Relaxed structures from a DFT study of (2,4-dimethylpentadienyl)(ethylcyclopentadienyl)ruthenium adsorbed on bare Cu(111)

They can include metastable forms and reference structures, such as a clean host or a free molecule. Learned potentials proposed many of the starting structures, and made any amorphous part.

A slab (C14Cu108H20Ru), relaxed in r2SCAN+rVV10 with the first 54 atoms held:
143
Lattice="13.0813 0 0 -6.5407 11.3288 0 0 0 30" pbc="T T F"
Cu 2.907 0 5
Cu 7.267 0 5
Cu 11.628 0 5
Cu 0.727 1.259 5
Cu 5.087 1.259 5
Cu 9.448 1.259 5
Cu -1.454 2.518 5
Cu 2.907 2.518 5
Cu 7.267 2.518 5
Cu 0.727 3.776 5
Cu 5.087 3.776 5
Cu 9.448 3.776 5
Cu -1.454 5.035 5
Cu 2.907 5.035 5
Cu 7.267 5.035 5
Cu -3.634 6.294 5
Cu 0.727 6.294 5
Cu 5.087 6.294 5
Cu -1.454 7.553 5
Cu 2.907 7.553 5
Cu 7.267 7.553 5
Cu -3.634 8.811 5
Cu 0.727 8.811 5
Cu 5.087 8.811 5
Cu -5.814 10.07 5
Cu -1.454 10.07 5
Cu 2.907 10.07 5
Cu 1.454 0 7.056
Cu 5.814 0 7.056
Cu 10.174 0 7.056
Cu -0.727 1.259 7.056
Cu 3.634 1.259 7.056
Cu 7.994 1.259 7.056
Cu 1.454 2.518 7.056
Cu 5.814 2.518 7.056
Cu 10.174 2.518 7.056
Cu -0.727 3.776 7.056
Cu 3.634 3.776 7.056
Cu 7.994 3.776 7.056
Cu -2.907 5.035 7.056
Cu 1.454 5.035 7.056
Cu 5.814 5.035 7.056
Cu -0.727 6.294 7.056
Cu 3.634 6.294 7.056
Cu 7.994 6.294 7.056
Cu -2.907 7.553 7.056
Cu 1.454 7.553 7.056
Cu 5.814 7.553 7.056
Cu -5.087 8.811 7.056
Cu -0.727 8.811 7.056
Cu 3.634 8.811 7.056
Cu -2.907 10.07 7.056
Cu 1.454 10.07 7.056
Cu 5.814 10.07 7.056
Cu 2.173 1.244 9.099
Cu 6.532 1.248 9.098
Cu 10.891 1.248 9.095
Cu -0.008 2.503 9.1
Cu 4.351 2.502 9.098
Cu 8.71 2.51 9.095
Cu 2.17 3.758 9.097
Cu 6.532 3.764 9.099
Cu 10.893 3.763 9.099
Cu -0.008 5.018 9.099
Cu 4.349 5.019 9.093
Cu 8.716 5.023 9.099
Cu -2.186 6.28 9.1
Cu 2.171 6.278 9.097
Cu 6.535 6.28 9.096
Cu -0.007 7.536 9.098
Cu 4.354 7.545 9.116
Cu 8.719 7.54 9.096
Cu -2.184 8.797 9.1
Cu 2.174 8.801 9.109
Cu 6.531 8.799 9.106
Cu -4.361 10.056 9.094
Cu -0.008 10.058 9.098
Cu 4.352 10.052 9.119
Cu -2.187 11.315 9.101
Cu 2.174 11.315 9.105
Cu 6.536 11.315 9.095
Cu 11.626 0 11.115
Cu 0.72 1.243 11.142
Cu 5.074 1.24 11.14
Cu 9.432 1.253 11.126
Cu 2.895 2.496 11.14
Cu 7.254 2.499 11.14
Cu 11.617 2.504 11.141
Cu 5.075 3.748 11.133
Cu 0.714 3.755 11.142
Cu 9.437 3.759 11.141
Cu -1.464 5.014 11.14
Cu 2.889 5.006 11.129
Cu 7.261 5.01 11.136
Cu 0.71 6.269 11.139
Cu 5.079 6.256 11.117
Cu 9.441 6.272 11.14
Cu -1.466 7.53 11.141
Cu 2.881 7.521 11.133
Cu 7.272 7.524 11.127
Cu -3.641 8.791 11.14
Cu 0.7 8.789 11.132
Cu -5.806 10.058 11.123
Cu -1.467 10.05 11.141
Cu -3.641 11.31 11.142
Cu 0.705 11.315 11.133
Cu 5.096 8.788 11.176
Cu 2.88 10.057 11.16
H 4.722 5.875 13.334
H 4.602 11.123 13.644
H 6.242 8.998 13.818
C 4.291 10.095 13.78
C 5.163 8.961 13.857
H 2.053 10.26 13.937
H 6.977 6.709 13.977
C 2.942 9.647 13.965
C 4.37 7.802 14.148
C 3.003 8.228 14.203
C 4.855 6.399 14.302
H 2.153 7.582 14.373
C 6.309 6.274 14.727
H 6.588 5.225 14.837
H 4.196 5.869 14.996
H 6.485 6.787 15.676
Ru 4.059 9.278 15.806
H -5.998 10.9 16.107
H 11.497 0.582 16.398
H 7.442 9.272 16.708
C 6.947 10.215 16.945
C 4.546 11.061 16.938
H 2.66 6.447 17.185
H 1.673 8.62 17.162
C 5.482 10.03 17.241
C 2.61 9.124 17.388
H 4.382 6.199 17.529
H 10.294 0 17.621
C 3.708 8.253 17.672
C 5.049 8.74 17.678
C 3.495 6.771 17.808
H 5.826 7.99 17.792
H -5.63 10.657 17.81
H 2.474 10.054 17.922
H 3.241 6.523 18.842
